| compound | symmetry | case | functional | electrical resistivity due to phonon scattering at 77 K in the Ziman approximation, using r2SCAN with any correction for spin-orbit interaction [uOhm cm] |
|---|---|---|---|---|
| Th₃C₂Cl | P6₃/mmc | - | the Boltzmann equation for a metal (r2SCAN, scaled by Ziman's formula, with PBEsol's spin-orbit correction) | 16.24 |
| Ta₂BC | Cmcm | - | the Boltzmann equation for a metal (r2SCAN, scaled by Ziman's formula, with PBEsol's spin-orbit correction) | 5.68 |
| TiTa₆Nb₂ | P-3m1 | - | the Boltzmann equation for a metal (r2SCAN, scaled by Ziman's formula, with PBEsol's spin-orbit correction) | 11.44 |
| Ti₄TaC₄ | I4/m | - | the Boltzmann equation for a metal (r2SCAN, scaled by Ziman's formula, with PBEsol's spin-orbit correction) | 2.89 |
| Ca₂Pt₇HgP₃ | I-4m2 | - | the Boltzmann equation for a metal (r2SCAN, scaled by Ziman's formula, with PBEsol's spin-orbit correction) | 16.50 |
| HfRh3 | Pm-3m | - | the Boltzmann equation for a metal (r2SCAN, scaled by Ziman's formula, with PBEsol's spin-orbit correction) | 1.77 |
| La₃PbN | Pm-3m | - | the Boltzmann equation for a metal (r2SCAN, scaled by Ziman's formula, with PBEsol's spin-orbit correction) | 8.47 |
| TaNi₆In | P4/mmm | - | the Boltzmann equation for a metal (r2SCAN, scaled by Ziman's formula, with PBEsol's spin-orbit correction) | 2.09 |
| ThCoGe₂ | Cmcm | - | the Boltzmann equation for a metal (r2SCAN, scaled by Ziman's formula, with PBEsol's spin-orbit correction) | 5.31 |
| CsIr₂P₂ | I4/mmm | - | the Boltzmann equation for a metal (r2SCAN, scaled by Ziman's formula, with PBEsol's spin-orbit correction) | 3.11 |
| Ta4MoC4 | I4/m | - | the Boltzmann equation for a metal (r2SCAN, scaled by Ziman's formula, with PBEsol's spin-orbit correction) | 3.81 |
| SrLa₂Te₃ | C2/m | spin-orbit: if heavy | the Boltzmann equation for a metal (r2SCAN, scaled by Ziman's formula, with PBEsol's spin-orbit correction) | 9.76 |
| HfZrC | Imma | spin-orbit: if heavy | the Boltzmann equation for a metal (r2SCAN, scaled by Ziman's formula, with PBEsol's spin-orbit correction) | 3.49 |
| ThAgSn₂ | I4/mmm | - | the Boltzmann equation for a metal (r2SCAN, scaled by Ziman's formula, with PBEsol's spin-orbit correction) | 8.91 |
| HfCu₂ | I4/mmm | spin-orbit: if heavy | the Boltzmann equation for a metal (r2SCAN, scaled by Ziman's formula, with PBEsol's spin-orbit correction) | 7.22 |
| BiCuSe | Pmn21 | - | the Boltzmann equation for a metal (r2SCAN, scaled by Ziman's formula, with PBEsol's spin-orbit correction) | 16.22 |
| HfTi₂P | Cmcm | - | the Boltzmann equation for a metal (r2SCAN, scaled by Ziman's formula, with PBEsol's spin-orbit correction) | 5.07 |
| HfTaAlC | P-6m2 | - | the Boltzmann equation for a metal (r2SCAN, scaled by Ziman's formula, with PBEsol's spin-orbit correction) | 3.66 |
| Au₄In₃Pb₃ | P3m1 | - | the Boltzmann equation for a metal (r2SCAN, scaled by Ziman's formula, with PBEsol's spin-orbit correction) | 7.07 |
| PtTl2 | I4/mcm | - | the Boltzmann equation for a metal (r2SCAN, scaled by Ziman's formula, with PBEsol's spin-orbit correction) | 13.11 |
| tungsten (W) | - | spin-orbit: if heavy | the Boltzmann equation for a metal (r2SCAN, scaled by Ziman's formula, with PBEsol's spin-orbit correction) | 0.68 |
| Sc₂SiTe | R-3m | - | the Boltzmann equation for a metal (r2SCAN, scaled by Ziman's formula, with PBEsol's spin-orbit correction) | 2.37 |
| ScZrNi₂Sn₂ | R3m | - | the Boltzmann equation for a metal (r2SCAN, scaled by Ziman's formula, with PBEsol's spin-orbit correction) | 8.10 |
| Mg₅Tl₃ | Cmmm | - | the Boltzmann equation for a metal (r2SCAN, scaled by Ziman's formula, with PBEsol's spin-orbit correction) | 3.45 |